Computed values

At the rev-vdW-DF2//r²SCAN+rVV10 level, pyridine adsorbed on Si(100)-(2×1), with one H on each dimer atom (molecular adsorption, coverage 0.85 nm⁻²) (remark: not checked against measurements) shows an adsorption energy (negative if bound) of -0.28 eV.
At the HSE06 level, V_O near the a-Al2O3/β-Ga2O3(-201) interface (1.0 Å from interface 2 in a-Al2O3, coordinated by 3 Al) (remark: one site in one model; a lower structure may be missing; this method missed its lab check) shows an effective correlation energy U (charge +1) of -1.03 eV.
According to transition-state theory with Eckart tunneling on ωB97M-V//ωB97X-D3(BJ), the gas-phase reaction SiCl(CH3)3 + SiH3OH → Si(CH3)3(OSiH3) + HCl (second reactant: a molecular model of a lone silanol, in its smallest model; surface modeled: silica) (remark: not checked against measurements) has a log10 of the rate constant in cm³ molecule⁻¹ s⁻¹ (100 °C, high-pressure limit) of -29.6, a log10 of the rate constant in cm³ molecule⁻¹ s⁻¹ (200 °C, high-pressure limit) of -26.5, a log10 of the rate constant in cm³ molecule⁻¹ s⁻¹ (300 °C, high-pressure limit) of -24.5 and a log10 of the rate constant in cm³ molecule⁻¹ s⁻¹ (400 °C, high-pressure limit) of -23.0.
At the r²SCAN+rVV10 level, the band of the skeletal bend at CH bonded to two C and Hf (mixed with the bend of CH bonded to two C and Hf; skeletal bend at Hf bonded to five C, two N and O; the higher in wavenumber of 2 such; 2 modes per cell) at the reacting site after the step O-H* + HfCp(NMe2)3 → O-Hf(C5H5)(NMe2)2* + HNMe2 on α-cristobalite SiO2(101) surface with 4.9 single silanol groups per nm² (computational cell 1.6 nm² in area) (remark: the product may have lower forms) shows a share of the named motion in the band of 52 %.
At the transition-state theory on optB88-vdW//r²SCAN+rVV10 level, the reaction Hf(MeCp)2Me(OMe) → C14H19HfO* + H* (by C-H scission; Hf(MeCp)2Me(OMe) = methoxo(methyl)bis(methylcyclopentadienyl)hafnium) at a full inhibitor layer of butanethiol (bound by BuSH → C4H9S* + ½ H2; 5.7 per nm²), less one molecule per cell, on clean Ru(0001) (1.57 nm² surface unit cell, gas-phase pressure of 10 Pa) (remark: not checked against measurements; an unconfirmed saddle; with estimated vibrations) shows a Arrhenius activation energy of the reaction from the adsorbed state (250 °C) of 1.91 eV, a log10 of the rate constant of the reaction from the adsorbed state in s⁻¹ (250 °C) of -7.9, a log10 of the reverse rate constant in s⁻¹ (250 °C) of 8.7 and a log10 of the reaction probability per collision (250 °C) of -18.1.
According to r²SCAN+rVV10, a free-standing (011) slab of polar orthorhombic (Pca21) ZrO2 with 8 cation layers ([001] polar axis, 1×2 in-plane cell, 3 OH⁻ per 76 Å² cell bound to the positive side, each balanced by one H⁺ bound to the negative side) (remark: not checked against measurements; it may have no barrier to the lower form; sensitive to the arrangement of H; only metastable) has a vacuum level at the polarization's positive face minus that at its negative face of -0.03 eV.
According to r²SCAN-D4//ωB97X-D3(BJ), the gas-phase dissociative ionization e⁻ + SnMe3(NSi2H6) → SnMe2(NSi2H6) + CH3⁺ + 2 e⁻ (remark: not checked against measurements) has a thermochemical threshold energy at 0 K of 12.80 eV.
At the rev-vdW-DF2 level, CH3NCH2 adsorbed on the Al/Ni-terminated NiAl(110) surface shows a zero-point energy change on adsorption of 0.05 eV, a net Bader charge on the adsorbate of -1.10 e, a work function change on adsorption (one adsorbate per 0.94 nm²) of -0.51 eV and a highest harmonic wavenumber of the adsorbate of 2981 cm-1.